Gd2Si2O7 [C2/m], neutral hydrogen interstitial (H_{i}), 33-atom cell by DFT-r2SCAN → calculated widest gap near the Fermi level 4.869 eV, calculated gap between filled and empty levels 0.000 eV
KBaVF6 [P3m1], neutral F vacancy (site 1 of 2), 27-atom cell by PBE0 (remark: doubtful) → calculated widest gap near the Fermi level 3.183 eV
Tl2ZrBr6 [C2/m], Pb substituting for Tl, 1 in 8 by DFT-HSE06 → calculated widest gap near the Fermi level 2.819 eV, calculated gap between filled and empty levels 0.655 eV, net spin moment of the cell 1 μB, largest spin moment on one atom 0.623 μB
HfVO4 [C2/m], N substituting for O (site 1 of 4), 1 in 24 by HSE12 (remark: doubtful) → calculated widest gap near the Fermi level 3.803 eV
MgZnO2 (magnesium zinc oxide) [P-4m2] by DFT-HSE06 → calculated widest gap near the Fermi level 3.435 eV, calculated gap between filled and empty levels 3.435 eV; vs experiment: Mg0.5Zn0.5O (alloy): band gap = 4.5 eV (film, metastable solid solution)
Zr3HfS4Se4 [P3], arsenic at the sulfur position (As_{S}) (next to 1 Hf and 2 Zr), 1 in 12 by r²SCAN+D3(BJ) → calculated widest gap near the Fermi level 0.736 eV, calculated gap between filled and empty levels 0.000 eV
InAgP2Se6 [P-31c] by TASK → calculated widest gap near the Fermi level 1.468 eV, calculated gap between filled and empty levels 1.468 eV
LaYO3 (lanthanum yttrium oxide) [P6/mmm], fluorine at the oxygen position (F_{O}), 1 in 18 by DFT-HSE06 → calculated widest gap near the Fermi level 3.065 eV, calculated gap between filled and empty levels 0.000 eV